Simulation summary

| crystal | space group | theory | result |
|---|---|---|---|
| Ca3 Fe2 O14 Si4 | C2/c | r²SCAN+U | density 3.48 g/cm³; energy above competing phases 46 meV/atom |
| Nb48 Ni1 Si15 | P1 | DFT (r2SCAN) | density 7.55 g/cm³; energy above competing phases 21 meV/atom; cohesive energy 6.44 eV/atom; states at Fermi level 0.65 per eV per atom |
| Al1 Ga12 Y4 | Im-3m | DFT (r2SCAN) | density 6.22 g/cm³; energy above competing phases 39 meV/atom; cohesive energy 3.70 eV/atom; states at Fermi level 0.42 per eV per atom |
| Ge1 Ni1 Sr1 | Pnma | DFT (r2SCAN) | density 5.38 g/cm³; energy above competing phases -32 meV/atom; cohesive energy 3.99 eV/atom; states at Fermi level 0.54 per eV per atom |